Calculated properties

LDA predicts that yttrium germanide (YGe₃) [Cmcm, #63] has a net moment of 0.00 μB per atom.
r²SCAN predicts that Ni3Ge [P63/mmc] has a net moment of 0.00 μB per atom.
r²SCAN predicts that La3B15H2 [I4/mmm] has a net moment of 0.00 μB per atom.
r2SCAN+U gives sodium silver copper oxide (NaAgCu₂O₄) [C2/m, #12] a net moment of 0.00 μB per atom.